First-principles data

formula; symmetry; case; expt.; theory; result
monoclinic Mn3MoO8; #10; (001)-plane biaxial strain: -1%; -; SevenNet-l3i5 (machine-learned potential); "energy relative to the unstrained cell 1.364 meV/atom; mean in-plane stress, positive in tension -1.861 GPa"
trigonal GaAlCu2O4; #164; -; -; PBE0; theoretical smallest direct gap 4.541 eV
HfO2; -; 2D sheet; -; LAK; electron affinity 2.7 eV
rock-salt NaBr; -; at 8 gigapascals; NaBr (rock-salt, Fm-3m) at ambient pressure: band gap = 7.5 eV (approximate); GW (G0W0 from PBE); theoretical band gap 7.2 eV
PtNi3Si4; Pmc21; -; -; revTPSS; density of states within about 0.4 eV of the Fermi level 0.290 states/eV per atom
orthorhombic MnTe; #36; under uniaxial strain of -0.75% in the [010] direction; -; HSEsol; magnetic moment 0.0 μB/atom
tetragonal InBP2; #115; (001)-plane biaxial strain: +1%; -; GW (G0W0 from PBE); theoretical smallest direct gap 1.005 eV
orthorhombic NiPtSi2; #26; under uniaxial strain of +2% in the [010] direction; -; WC; density of states at the Fermi level 0.285 states/eV per atom